Simulation summary

With LDA+U, we obtain for BaSrMoWO8 [I-4m2] a shear modulus (Hill average) of 18.23 GPa, a Young's modulus (Hill average) of 50.34 GPa, an elastic constant C11 of 129.5 GPa, an elastic constant C12 of 28.93 GPa, an elastic constant C13 of 40.70 GPa and an elastic constant C33 of 159.0 GPa.

Calculations on 1T-hafnium diselenide [P-3m1, No. 164] (at a pressure of 1 GPa) with HSE06+D3(BJ) yield a lowest optical phonon at the zone centre (negative if imaginary) of 113.5 cm⁻¹.

With PBEsol+D3, we obtain for SrCu2S2 [P-3m1] a calculated smallest direct gap of 1.044 eV.

Calculations on YGaF6 [Fm-3m, No. 225] (biaxially strained by +2% in the (001) plane) with TASK yield a calculated smallest direct gap of 9.655 eV.

Calculations on Rb2ZnGeTe4 [I-42m, No. 121] with PBE0 yield a calculated smallest direct gap of 2.350 eV, a shear modulus (Hill average) of 9.53 GPa, a Young's modulus (Hill average) of 24.12 GPa, an elastic constant C11 of 28.41 GPa, an elastic constant C12 of 10.75 GPa and an elastic constant C13 of 6.21 GPa.

With MACE-MPA-0 (machine-learned potential), we obtain for CaPtAs [P-6m2, No. 187] a volume of 21.4 Å³ per atom.

With GGA-PBEsol, we obtain for La2InGa3Al4 [Amm2] (+0.8% uniaxial strain along [001]) a volume of 20.8 Å³ per atom.

With DD-RSH-CAM, we obtain for MgCd3SSe3 [R3m, No. 160] (biaxially strained by +2% in the (0001) plane) a calculated smallest direct gap of 2.319 eV.